Simulation summary

* coesite (SiO2), aluminum substituting for silicon (site 2 of 2), 1 in 8: PBE a 7.378 Å, lattice parameter b 12.75 Å, lattice parameter c 7.380 Å, ⟨d⟩ from the doped site to its 4 NNs 1.749 Å, atomic volume change ΔΩ/Ω_0 4.273 %
* monoclinic NbTaN2 (Pm, #6): r2SCAN a 5.219 Å, lattice parameter b 2.909 Å, lattice parameter c 9.041 Å, theoretical density 10.96 g cm⁻³, nearest-neighbor distance averaged over all atoms 2.081 Å, lattice parameter β (conventional cell) 90.01 deg